Simulation summary

Cd3MgSe4 in #215 (start: r²SCAN) was studied in derived from G₀W₀@r2SCAN, where its distance of the one-shot GW band gap from 2.3 eV equals 0.01 eV. Within derived from G₀W₀@r2SCAN, γ-GaSe in R3m (start: r²SCAN) is found to have a distance of the one-shot GW band gap from 2.3 eV of 0.20 eV.